| Crystal | Space group | Case | Theory | Density [g/cm³] | Cohesive energy [eV/atom] | experimental value |
|---|---|---|---|---|---|---|
| Cs3Ag3Bi2 | Cmcm | - | r²SCAN | 5.90 | 2.22 | - |
| α-P3N5 | C2/c | nonmagnetic calculation | r2SCAN+rVV10 | 2.76 | 4.79 | P3N5 (γ, Imm2): density 3.65 g/cm³ |